Calculated properties

LaAg2Br5 in C2/c was studied in r2SCAN+rVV10, where its shortest Ag–Br bond length equals 2.73 Å and its shortest La–Br bond length equals 2.91 Å.

Y2CoGa8 in P4/mmm was studied in DFT (r2SCAN), where its shortest Co–Ga bond length equals 2.46 Å, its distance between nearest gallium atoms equals 2.54 Å and its shortest Y–Ga bond length equals 2.97 Å.